Relaxed structures from a DFT study of interstitial H near the interface of orthorhombic Hf0.5Zr0.5O2(100) on amorphous Al2O3

They can include metastable forms and reference structures, such as a clean host or a free molecule. Learned potentials proposed many of the starting structures, and made any amorphous part.

A periodic cell (Al54HHf25O181Zr25, charge +1), relaxed in r2SCAN:
286
Lattice="11.3069 0 0 0.0483 11.343 0 0 0 24.4208" pbc="T T T"
O 7.107 3.958 0.023
O 6.2 1.593 0.077
O 3.609 8.189 0.097
O 7.496 8.72 0.127
O 4.486 10.784 0.089
O 1.381 3.411 0.157
O 4.691 4.483 0.216
O 8.613 6.131 0.16
O 10.068 10.095 0.373
O 9 2.187 0.508
O 11.123 6.459 0.507
O 1.81 10.991 0.52
Zr 6.431 11.088 0.919
Zr 4.131 6.391 1.036
Zr 1.906 1.651 1.125
Zr 8.857 4.257 1.136
Zr 11.082 8.332 1.207
Hf 5.538 3.038 1.443
Hf 1.064 5.069 1.396
Hf 3.252 9.739 1.443
Hf 9.874 0.625 1.539
Hf 7.535 7.221 1.499
O 3.783 1.821 1.801
O 1.538 8.602 2.04
O 8.167 10.954 1.969
O 10.639 4.052 2.077
O 5.916 6.177 2.233
O 9.435 7.927 2.416
O 0.409 1.14 2.494
O 2.781 5.638 2.509
O 5.089 10.213 2.467
O 7.3 3.417 2.555
O 6.065 1.217 2.697
O 3.865 7.998 2.706
O 1.619 3.391 2.772
O 8.358 5.678 2.803
O 10.577 10.273 2.849
O 0.358 6.408 3.092
O 7.093 8.545 3.109
O 2.645 10.928 3.122
O 9.388 1.763 3.223
O 4.868 3.936 3.207
Zr 4.351 0.639 3.712
Zr 2.091 7.451 3.735
Zr 8.803 9.672 3.694
Zr 11.134 2.896 3.776
Zr 6.578 5.129 3.855
Hf 7.55 1.847 4.069
Hf 3.06 4.066 4.085
Hf 9.877 6.377 4.063
Hf 5.323 8.666 4.07
Hf 0.801 10.905 4.087
O 3.164 2.016 4.618
O 0.916 8.859 4.626
O 7.715 11.123 4.629
O 9.987 4.35 4.668
O 5.424 6.621 4.708
O 0.146 1.282 5.133
O 2.388 5.828 5.098
O 9.211 8.103 5.099
O 4.694 10.391 5.134
O 6.931 3.535 5.194
O 3.502 8.158 5.324
O 5.796 1.308 5.373
O 1.302 3.554 5.407
O 8.05 5.845 5.41
O 10.361 10.376 5.427
O 8.839 2.027 5.839
O 4.335 4.297 5.827
O 11.114 6.564 5.818
O 6.625 8.851 5.801
O 2.082 11.074 5.838
Zr 4.083 6.382 6.287
Zr 1.947 1.787 6.405
Zr 8.742 4.087 6.411
Zr 11.031 8.642 6.394
Zr 6.518 10.908 6.39
Hf 9.987 0.614 6.722
Hf 5.489 2.88 6.746
Hf 0.93 5.133 6.731
Hf 7.826 7.469 6.696
Hf 3.275 9.712 6.744
O 3.788 1.718 7.301
O 10.569 3.986 7.32
O 6.012 6.28 7.268
O 1.565 8.567 7.28
O 8.328 10.809 7.313
O 0.462 1.104 7.745
O 2.719 5.648 7.694
O 7.271 3.409 7.786
O 9.548 7.95 7.765
O 5.066 10.205 7.828
O 6.159 1.157 8.039
O 8.421 5.686 8.01
O 3.945 7.935 7.958
O 10.669 10.194 8.03
O 1.61 3.382 8.062
H 5.597 6.668 8.081
O 7.166 8.502 8.437
O 9.413 1.744 8.496
O 4.916 3.964 8.506
O 0.386 6.284 8.465
O 2.7 10.799 8.503
Zr 2.146 7.383 9
Zr 4.404 0.599 9.061
Zr 11.12 2.848 9.074
Zr 6.703 5.044 9.111
Zr 8.865 9.699 9.087
Hf 0.837 10.814 9.306
Hf 7.633 1.806 9.436
Hf 3.106 3.995 9.363
Hf 9.9 6.37 9.367
Hf 5.402 8.657 9.435
O 5.445 6.556 9.733
O 3.196 1.969 9.947
O 0.952 8.797 9.911
O 10.064 4.346 10.007
O 7.711 11.151 9.973
O 2.483 5.732 10.232
O 0.203 1.181 10.325
O 7.042 3.535 10.405
O 9.309 8.089 10.417
O 4.744 10.358 10.538
O 8.084 5.849 10.589
O 3.573 8.068 10.639
O 10.313 10.422 10.634
O 5.748 1.347 10.737
O 1.32 3.481 10.741
O 6.799 8.898 11.006
O 8.907 1.991 11.184
O 4.409 4.239 11.216
O 11.135 6.587 11.192
O 2.114 10.905 11.196
Zr 1.888 1.543 11.557
Zr 4.116 6.273 11.629
Zr 8.662 4.142 11.716
Zr 11.081 8.743 11.656
Zr 6.527 10.871 11.74
Hf 0.819 5.043 11.924
Hf 7.898 7.413 11.974
Hf 3.401 9.537 12.125
Hf 10.025 0.599 12.197
Hf 5.347 2.739 12.25
O 5.924 6.833 12.318
O 10.477 4.103 12.687
O 2.389 5.916 12.735
O 8.457 10.678 12.72
O 3.437 1.97 12.775
O 1.529 8.522 12.783
O 0.403 1.625 12.964
O 7.113 3.393 13.003
O 8.344 5.714 13.132
O 9.688 8.083 13.132
O 11.138 10.344 13.114
O 6.125 0.927 13.242
O 5.214 9.802 13.184
O 3.835 7.705 13.42
O 7.392 8.264 13.827
O 9.433 1.969 13.928
O 1.383 3.873 13.918
Al 5.639 7.793 13.892
O 2.878 10.447 13.901
Al 10.987 2.959 13.985
O 4.429 3.798 14.136
Al 2.129 7.158 14.054
Al 8.682 9.507 14.097
Al 2.905 2.899 14.202
Al 1.21 9.918 14.209
Al 7.928 2.728 14.401
O 0.327 6.362 14.452
Al 10.197 7.355 14.744
Al 7.698 5.742 14.778
O 5.942 6.084 14.78
Al 6.408 0.343 14.874
Al 4.219 9.957 15.02
Al 4.488 5.176 15.2
O 2.773 5.824 15.35
O 1.597 8.423 15.288
O 7.784 10.556 15.274
Al 0.979 4.963 15.414
O 10.049 9.056 15.398
O 6.988 1.83 15.528
O 8.11 4.143 15.45
O 5.271 8.526 15.487
O 2.339 2.105 15.561
O 10.822 3.862 15.61
O 0.773 10.982 15.638
O 8.936 6.615 15.745
O 5.06 11.335 15.814
Al 1.647 0.907 16.522
O 3.234 9.949 16.529
Al 11.013 9.973 16.595
Al 9.39 3.978 16.692
O 4.452 4.885 16.95
Al 6.115 8.149 17.002
Al 2.215 8.646 16.955
Al 8.205 10.306 16.975
Al 7.325 1.997 17.223
O 1.176 5.246 17.225
O 9.076 2.322 17.308
O 7.854 8.63 17.331
O 6.653 6.456 17.412
O 9.809 10.899 17.45
Al 2.935 5.67 17.48
Al 4.333 11.012 17.5
Al 8.562 6.892 17.678
O 7.285 0.296 17.756
O 0.454 1.389 17.758
O 3.109 7.392 17.766
O 0.724 9.183 17.813
O 2.786 0.65 17.865
Al 5.94 4.865 17.915
O 5.345 9.431 17.917
O 6.438 3.218 17.96
O 8.991 5.086 18.002
Al 10.1 1.185 18.247
O 10.335 7.167 18.256
Al 0.223 5.869 18.599
O 5.051 0.285 19.023
Al 1.634 1.107 19.178
O 3.112 5.362 19.298
Al 0.043 8.352 19.306
Al 6.893 0.113 19.471
O 1.222 7.02 19.485
Al 4.999 9.251 19.606
O 1.667 2.864 19.74
O 5.844 4.968 19.676
O 7.977 6.827 19.716
O 10.192 2.134 19.789
O 10.852 4.759 19.786
Al 3.063 7.261 19.758
O 3.217 9.226 19.834
O 4.992 7.508 19.864
O 8.782 0.192 19.993
Al 9.037 5.15 19.961
O 0.518 11.201 19.974
O 9.823 8.916 20.138
Al 3.049 3.895 20.235
O 4.441 2.841 20.301
O 8.111 3.715 20.316
Al 6.3 6.483 20.343
Al 4.426 1.091 20.446
O 6.807 1.634 20.37
Al 0.079 3.223 20.417
Al 6.263 3.387 20.43
O 6.434 10.017 20.355
O 2.744 0.569 20.523
Al 8.594 1.993 20.639
Al 2.048 10.259 20.744
Al 10.244 10.605 20.657
O 0.818 8.957 20.972
Al 8.896 7.712 21.138
O 9.305 6.008 21.571
O 3.035 7.184 21.793
O 2.513 4.304 21.93
O 5 0.309 21.962
O 0.207 2.771 22.125
O 6.409 6.274 22.08
O 7.741 8.719 22.052
Al 6.319 10.309 22.1
O 6.196 3.534 22.255
O 8.721 2.074 22.411
O 0.459 6.362 22.433
Al 0.268 8.121 22.404
O 2.776 10.112 22.416
O 10.281 10.585 22.409
Al 2.121 5.912 22.628
O 5.29 8.911 22.555
Al 3.586 8.566 22.789
Al 1.788 2.989 22.907
O 9.866 8.001 22.914
Al 3.639 0.151 23.103
Al 6.579 7.795 23.116
Al 7.242 2.502 23.345
Al 10.051 6.013 23.287
O 2.732 1.613 23.391
Al 10.176 2.477 23.422
Al 6.041 4.988 23.388
Al 8.844 9.598 23.4
O 7.434 10.89 23.375
O 10.031 4.237 23.775
O 0.811 8.951 23.824
Al 0.245 10.691 23.809
O 11.149 1.105 24.227
O 5.917 6.692 24.338
O 2.409 5.842 24.36

A periodic cell (Al54HHf25O181Zr25, charge +1), relaxed in r2SCAN:
286
Lattice="11.3069 0 0 0.0483 11.343 0 0 0 24.4208" pbc="T T T"
O 7.122 3.946 0.007
O 6.209 1.584 0.068
O 3.627 8.182 0.112
O 7.503 8.72 0.135
O 4.501 10.775 0.096
O 1.387 3.407 0.152
O 4.704 4.479 0.217
O 8.621 6.125 0.151
O 10.09 10.084 0.377
O 9.038 2.176 0.522
O 11.136 6.452 0.515
O 1.829 10.978 0.527
Zr 6.447 11.078 0.921
Zr 4.151 6.383 1.042
Zr 1.919 1.647 1.119
Zr 8.876 4.246 1.125
Zr 11.118 8.326 1.219
Hf 5.551 3.028 1.434
Hf 1.087 5.067 1.402
Hf 9.897 0.608 1.54
Hf 7.557 7.214 1.499
Hf 3.271 9.728 1.46
O 3.798 1.806 1.797
O 8.189 10.939 1.976
O 10.658 4.058 2.08
O 1.571 8.582 2.061
O 5.934 6.167 2.226
O 9.454 7.916 2.402
O 0.434 1.125 2.493
O 7.318 3.401 2.537
O 2.812 5.635 2.521
O 5.112 10.202 2.474
O 6.082 1.206 2.68
O 3.894 7.997 2.746
O 1.648 3.388 2.765
O 8.376 5.661 2.784
O 10.607 10.25 2.854
O 0.403 6.398 3.097
O 7.117 8.521 3.146
O 2.665 10.917 3.136
O 9.413 1.745 3.224
O 4.887 3.922 3.206
Zr 4.363 0.641 3.702
Zr 8.83 9.653 3.698
Zr 11.17 2.877 3.766
Zr 6.591 5.111 3.842
Zr 2.139 7.427 3.784
Hf 7.569 1.84 4.04
Hf 9.913 6.334 4.034
Hf 3.08 4.079 4.098
Hf 5.346 8.654 4.1
Hf 0.826 10.885 4.097
O 3.177 2.011 4.617
O 0.955 8.848 4.65
O 7.711 11.105 4.622
O 10.027 4.311 4.659
O 5.486 6.622 4.712
O 0.156 1.262 5.138
O 2.427 5.819 5.126
O 9.227 8.055 5.068
O 4.723 10.394 5.145
O 6.957 3.518 5.175
O 5.795 1.332 5.339
O 1.325 3.542 5.4
O 8.127 5.776 5.353
O 3.58 8.125 5.394
O 10.356 10.348 5.429
O 8.832 1.985 5.834
O 4.361 4.293 5.829
O 11.127 6.549 5.811
O 2.104 11.067 5.847
O 6.648 8.844 5.91
Zr 1.966 1.779 6.405
Zr 8.774 4.031 6.411
Zr 4.244 6.358 6.414
Zr 11.024 8.611 6.396
Zr 6.52 10.979 6.361
Hf 7.849 7.311 6.626
Hf 10.003 0.598 6.723
Hf 5.509 2.891 6.738
Hf 0.978 5.131 6.714
Hf 3.288 9.694 6.752
O 6.109 6.234 7.241
O 3.807 1.704 7.296
O 10.602 3.959 7.297
O 1.552 8.579 7.289
O 8.32 10.8 7.328
H 6.647 8.92 7.646
O 0.476 1.101 7.747
O 2.736 5.655 7.714
O 7.272 3.413 7.771
O 9.492 7.97 7.762
O 5.098 10.186 7.841
O 6.17 1.16 8.017
O 8.475 5.671 7.975
O 3.904 7.951 8.024
O 10.682 10.204 8.032
O 1.627 3.383 8.058
O 0.368 6.294 8.439
O 7.082 8.513 8.432
O 9.412 1.753 8.484
O 4.9 3.977 8.488
O 2.721 10.793 8.515
Zr 6.625 5.163 9.016
Zr 2.102 7.373 9.008
Zr 4.412 0.596 9.051
Zr 11.121 2.86 9.064
Zr 8.918 9.766 9.102
Hf 0.86 10.828 9.31
Hf 7.619 1.857 9.426
Hf 3.102 4.006 9.374
Hf 9.886 6.397 9.363
Hf 5.254 8.582 9.536
O 5.356 6.53 9.844
O 3.193 1.961 9.943
O 0.926 8.808 9.914
O 10.069 4.374 9.996
O 7.715 11.17 9.977
O 0.199 1.192 10.316
O 2.442 5.731 10.251
O 7.016 3.59 10.358
O 9.28 8.132 10.408
O 8.057 5.902 10.54
O 4.7 10.355 10.569
O 10.308 10.45 10.627
O 5.749 1.351 10.716
O 1.307 3.481 10.736
O 3.512 8.068 10.693
O 6.759 8.888 10.985
O 8.893 2.025 11.166
O 4.355 4.222 11.231
O 11.11 6.615 11.184
O 2.083 10.91 11.208
Zr 1.878 1.557 11.554
Zr 8.616 4.175 11.664
Zr 4.093 6.252 11.671
Zr 11.062 8.765 11.664
Zr 6.516 10.868 11.722
Hf 0.786 5.054 11.906
Hf 7.874 7.429 11.974
Hf 10.005 0.63 12.198
Hf 5.333 2.736 12.234
Hf 3.371 9.553 12.164
O 5.896 6.857 12.344
O 10.44 4.121 12.671
O 2.335 5.939 12.742
O 8.441 10.682 12.706
O 3.427 1.967 12.781
O 1.497 8.545 12.805
O 0.385 1.643 12.954
O 7.096 3.394 12.98
O 8.305 5.725 13.105
O 9.676 8.091 13.136
O 11.109 10.368 13.121
O 6.107 0.922 13.226
O 5.196 9.798 13.204
O 3.804 7.712 13.453
O 7.38 8.282 13.828
O 9.416 1.97 13.917
O 1.361 3.882 13.907
Al 5.62 7.818 13.904
O 2.855 10.465 13.926
Al 10.962 2.982 13.967
O 4.409 3.826 14.118
Al 2.099 7.168 14.072
Al 8.674 9.522 14.094
Al 2.89 2.917 14.194
Al 1.182 9.933 14.221
Al 7.912 2.739 14.382
O 0.309 6.375 14.474
Al 7.681 5.756 14.764
O 5.928 6.098 14.791
Al 10.185 7.371 14.756
Al 6.394 0.348 14.864
Al 4.208 9.963 15.034
Al 4.475 5.189 15.203
O 1.573 8.439 15.304
O 7.779 10.572 15.272
O 8.094 4.155 15.429
Al 0.965 4.965 15.415
O 2.755 5.825 15.357
O 10.04 9.073 15.405
O 6.974 1.839 15.514
O 5.265 8.537 15.502
O 2.337 2.131 15.565
O 10.803 3.871 15.599
O 0.762 11 15.649
O 8.918 6.623 15.738
O 5.053 11.341 15.819
Al 1.651 0.925 16.52
O 3.227 9.952 16.543
Al 11.009 9.984 16.606
Al 9.371 3.995 16.675
O 4.444 4.89 16.95
Al 6.112 8.156 17.01
Al 2.205 8.651 16.967
Al 8.201 10.317 16.973
Al 7.314 2.002 17.212
O 1.165 5.238 17.229
O 9.066 2.336 17.285
O 7.852 8.64 17.333
O 6.645 6.465 17.421
Al 2.922 5.668 17.483
O 9.804 10.916 17.456
Al 4.331 11.017 17.508
Al 8.553 6.898 17.683
O 7.284 0.306 17.761
O 0.46 1.407 17.757
O 3.095 7.391 17.77
O 0.715 9.191 17.825
O 2.786 0.66 17.864
Al 5.933 4.872 17.912
O 5.342 9.436 17.925
O 6.434 3.224 17.956
O 8.976 5.091 17.996
Al 10.104 1.214 18.214
O 10.329 7.166 18.256
Al 0.214 5.865 18.601
O 5.049 0.285 19.029
Al 1.635 1.105 19.182
O 3.105 5.36 19.3
Al 0.04 8.351 19.312
Al 6.891 0.109 19.479
O 1.213 7.014 19.491
Al 4.991 9.25 19.612
O 1.659 2.86 19.744
O 5.841 4.972 19.673
O 7.975 6.829 19.717
O 10.176 2.121 19.777
O 10.841 4.747 19.78
Al 3.057 7.258 19.761
O 3.21 9.223 19.834
O 4.984 7.507 19.866
O 8.754 0.177 20.036
Al 9.03 5.146 19.96
O 0.519 11.202 19.98
O 9.823 8.916 20.14
Al 3.042 3.892 20.236
O 4.435 2.841 20.296
O 8.106 3.709 20.314
Al 6.298 6.486 20.341
O 6.793 1.635 20.373
Al 0.066 3.21 20.412
Al 6.255 3.389 20.419
O 6.426 10.011 20.359
O 2.748 0.566 20.526
Al 4.43 1.092 20.454
Al 8.583 1.982 20.642
Al 2.047 10.258 20.75
Al 10.239 10.608 20.662
O 0.822 8.952 20.976
Al 8.9 7.71 21.141
O 9.309 6.004 21.568
O 3.036 7.181 21.803
O 2.512 4.297 21.933
O 5.006 0.307 21.97
O 0.203 2.755 22.118
O 6.415 6.276 22.077
O 7.747 8.718 22.057
Al 6.327 10.303 22.105
O 6.181 3.54 22.244
O 8.716 2.072 22.415
O 0.465 6.352 22.438
Al 0.277 8.112 22.406
O 2.781 10.108 22.422
O 10.294 10.579 22.414
Al 2.128 5.904 22.636
O 5.295 8.907 22.562
Al 3.59 8.561 22.802
Al 1.785 2.978 22.902
O 9.874 7.995 22.91
Al 3.648 0.143 23.113
Al 6.586 7.793 23.119
Al 7.221 2.499 23.319
Al 10.059 6.007 23.285
O 2.738 1.607 23.391
Al 10.179 2.464 23.424
Al 6.051 4.989 23.385
Al 8.859 9.593 23.403
O 7.446 10.884 23.378
O 10.041 4.229 23.767
O 0.828 8.937 23.827
Al 0.264 10.679 23.809
O 11.171 1.093 24.223
O 5.93 6.685 24.336
O 2.425 5.837 24.366

A periodic cell (Al54HHf25O181Zr25, net moment 1 μB), relaxed in r2SCAN:
286
Lattice="11.3069 0 0 0.0483 11.343 0 0 0 24.4208" pbc="T T T"
O 7.102 3.957 0.019
O 6.19 1.588 0.069
O 1.367 3.414 0.144
O 3.603 8.18 0.101
O 7.489 8.714 0.14
O 4.474 10.783 0.085
O 4.683 4.477 0.21
O 8.6 6.134 0.17
O 10.06 10.089 0.378
O 8.987 2.178 0.508
O 11.109 6.459 0.517
O 1.797 10.991 0.521
Zr 6.418 11.085 0.927
Zr 4.126 6.379 1.036
Zr 1.896 1.662 1.123
Zr 8.847 4.252 1.147
Zr 11.08 8.332 1.23
Hf 5.528 3.031 1.441
Hf 1.055 5.069 1.406
Hf 3.227 9.735 1.437
Hf 9.867 0.619 1.547
Hf 7.541 7.225 1.523
O 3.773 1.815 1.785
O 8.16 10.944 1.982
O 10.638 4.031 2.06
O 1.532 8.585 2.054
O 5.919 6.186 2.224
O 9.428 7.928 2.444
O 5.081 10.184 2.445
O 0.412 1.133 2.492
O 7.294 3.399 2.542
O 2.779 5.638 2.515
O 6.047 1.2 2.681
O 3.836 7.99 2.713
O 1.622 3.396 2.759
O 8.353 5.667 2.802
O 10.584 10.267 2.849
O 0.355 6.392 3.104
O 2.645 10.912 3.123
O 9.383 1.747 3.224
O 4.863 3.938 3.192
O 7.095 8.527 3.192
Zr 4.333 0.64 3.721
Zr 8.816 9.68 3.725
Zr 11.147 2.885 3.777
Zr 2.089 7.42 3.791
Zr 6.565 5.124 3.868
Hf 5.267 8.643 4.024
Hf 7.537 1.833 4.056
Hf 3.058 4.086 4.096
Hf 9.864 6.363 4.085
Hf 0.805 10.905 4.101
O 3.144 2.019 4.59
O 10.003 4.325 4.649
O 0.929 8.859 4.64
O 7.659 11.086 4.646
O 5.421 6.613 4.675
O 0.13 1.275 5.134
O 2.4 5.823 5.123
O 9.16 8.098 5.141
O 4.73 10.377 5.125
O 6.948 3.524 5.171
O 5.748 1.362 5.332
O 1.307 3.553 5.394
O 8.106 5.795 5.386
O 3.558 8.131 5.37
O 10.349 10.365 5.418
O 8.806 1.977 5.83
O 4.361 4.307 5.799
O 11.107 6.564 5.816
O 2.108 11.085 5.822
O 6.533 8.754 5.937
Zr 1.939 1.798 6.411
Zr 8.754 4.029 6.414
Zr 4.227 6.352 6.409
Zr 11.024 8.637 6.412
Zr 6.456 11.036 6.425
Hf 9.963 0.588 6.749
Hf 0.956 5.134 6.73
H 5.919 8.728 6.695
Hf 5.483 2.916 6.752
Hf 7.9 7.306 6.783
Hf 3.267 9.701 6.755
O 6.104 6.233 7.235
O 3.757 1.835 7.292
O 10.584 3.95 7.288
O 1.548 8.567 7.284
O 8.302 10.788 7.324
O 0.463 1.079 7.747
O 2.736 5.63 7.699
O 7.265 3.417 7.776
O 9.599 7.912 7.811
O 5.168 10.02 7.838
O 6.181 1.162 8.007
O 8.495 5.651 7.997
O 3.914 7.912 7.998
O 10.646 10.186 8.03
O 1.587 3.39 8.064
O 9.399 1.76 8.482
O 4.911 4.007 8.49
O 0.399 6.252 8.461
O 7.212 8.396 8.485
O 2.7 10.764 8.489
Zr 4.385 0.522 8.984
Zr 6.635 5.168 9.029
Zr 2.144 7.354 9.015
Zr 11.11 2.845 9.071
Zr 8.821 9.693 9.1
Hf 0.821 10.8 9.303
Hf 7.602 1.861 9.438
Hf 3.106 3.964 9.363
Hf 9.929 6.387 9.399
Hf 5.401 8.565 9.455
O 5.372 6.516 9.839
O 3.201 1.945 9.935
O 0.938 8.785 9.903
O 10.081 4.358 10.006
O 7.729 11.181 9.974
O 2.461 5.701 10.247
O 0.201 1.173 10.32
O 7.018 3.597 10.372
O 9.338 8.105 10.451
O 8.084 5.892 10.558
O 4.753 10.318 10.567
O 10.321 10.43 10.634
O 5.787 1.353 10.719
O 1.32 3.456 10.737
O 3.529 8.047 10.669
O 6.849 8.911 10.995
O 8.909 2.025 11.168
O 4.37 4.217 11.227
O 11.153 6.593 11.195
O 2.105 10.879 11.192
Zr 1.911 1.526 11.534
Zr 8.637 4.166 11.674
Zr 4.118 6.255 11.651
Zr 11.087 8.758 11.66
Zr 6.531 10.876 11.711
Hf 0.826 5.031 11.905
Hf 7.911 7.426 11.978
Hf 3.415 9.529 12.125
Hf 10.031 0.616 12.174
Hf 5.355 2.728 12.206
O 5.924 6.871 12.333
O 10.467 4.12 12.672
O 2.366 5.924 12.748
O 8.465 10.69 12.717
O 3.444 1.966 12.771
O 1.523 8.532 12.804
O 0.405 1.637 12.944
O 7.109 3.392 12.98
O 8.336 5.718 13.117
O 9.704 8.091 13.148
O 11.134 10.361 13.125
O 6.117 0.92 13.228
O 5.23 9.781 13.212
O 3.828 7.704 13.448
O 7.412 8.266 13.848
O 9.432 1.975 13.922
O 1.379 3.873 13.921
Al 5.644 7.825 13.892
O 2.886 10.455 13.902
Al 10.978 2.972 13.958
O 4.422 3.825 14.126
Al 2.118 7.167 14.06
Al 8.696 9.522 14.091
Al 2.912 2.908 14.186
Al 1.217 9.927 14.202
Al 7.924 2.736 14.379
O 0.325 6.375 14.482
Al 7.693 5.759 14.761
O 5.943 6.098 14.788
Al 10.2 7.367 14.759
Al 6.412 0.34 14.855
Al 4.23 9.956 15.012
Al 4.488 5.19 15.196
O 1.588 8.436 15.299
O 7.798 10.568 15.276
O 8.093 4.155 15.43
Al 0.975 4.963 15.412
O 2.768 5.828 15.37
O 10.046 9.067 15.421
O 6.992 1.829 15.513
O 5.281 8.53 15.501
O 2.379 2.112 15.561
O 10.813 3.872 15.597
O 0.786 10.991 15.643
O 8.938 6.611 15.75
O 5.076 11.33 15.817
Al 1.677 0.914 16.508
O 3.245 9.945 16.528
Al 11.03 9.979 16.599
Al 9.376 4.006 16.662
O 4.459 4.894 16.949
Al 6.128 8.156 17.004
Al 2.219 8.65 16.957
Al 8.225 10.314 16.971
Al 7.327 1.997 17.207
O 1.171 5.231 17.231
O 9.078 2.342 17.27
O 7.866 8.64 17.341
O 6.658 6.465 17.423
Al 2.931 5.668 17.466
O 9.829 10.92 17.458
Al 4.347 11.007 17.496
O 0.485 1.415 17.742
Al 8.564 6.893 17.678
O 7.312 0.303 17.768
O 3.095 7.388 17.776
O 0.728 9.183 17.825
O 2.796 0.64 17.864
O 6.446 3.221 17.946
Al 5.948 4.868 17.908
O 5.349 9.425 17.928
O 8.98 5.086 18
Al 10.129 1.23 18.177
O 10.336 7.158 18.261
Al 0.22 5.856 18.603
O 5.061 0.293 19.012
Al 1.645 1.095 19.175
O 3.106 5.351 19.293
Al 0.044 8.344 19.313
Al 6.894 0.101 19.479
O 1.214 7.004 19.499
Al 4.989 9.233 19.61
O 1.656 2.848 19.748
O 5.851 4.963 19.671
O 7.976 6.826 19.721
O 10.17 2.096 19.762
O 10.841 4.735 19.779
Al 3.055 7.246 19.758
O 3.211 9.214 19.837
O 4.982 7.494 19.869
Al 9.031 5.142 19.961
O 0.522 11.198 19.978
O 8.731 0.156 20.079
O 9.825 8.91 20.142
Al 3.036 3.888 20.234
O 4.432 2.842 20.301
O 8.113 3.7 20.316
Al 6.301 6.479 20.342
Al 4.439 1.09 20.442
O 6.784 1.634 20.366
Al 0.056 3.192 20.404
Al 6.259 3.386 20.431
O 6.411 10.007 20.36
O 2.757 0.557 20.517
Al 8.576 1.966 20.642
Al 2.046 10.252 20.747
Al 10.236 10.604 20.662
O 0.82 8.948 20.978
Al 8.896 7.708 21.144
O 9.306 6.002 21.571
O 3.032 7.174 21.8
O 2.496 4.3 21.927
O 5 0.307 21.964
O 0.184 2.757 22.115
O 6.416 6.271 22.077
O 7.737 8.717 22.058
Al 6.318 10.303 22.105
O 6.189 3.535 22.253
O 8.71 2.069 22.412
O 0.453 6.361 22.442
Al 0.263 8.121 22.414
O 2.775 10.105 22.418
O 10.291 10.575 22.414
Al 2.113 5.906 22.634
O 5.288 8.904 22.561
Al 3.584 8.558 22.794
Al 1.767 2.982 22.898
O 9.858 7.996 22.913
Al 3.635 0.151 23.098
Al 6.577 7.789 23.123
Al 7.234 2.501 23.347
Al 10.043 6.01 23.296
O 2.715 1.608 23.378
Al 10.16 2.474 23.427
Al 6.037 4.989 23.39
Al 8.84 9.595 23.407
O 7.431 10.882 23.382
O 10.015 4.234 23.773
O 0.806 8.945 23.837
Al 0.239 10.687 23.818
O 11.139 1.104 24.23
O 5.901 6.683 24.328
O 2.4 5.837 24.365
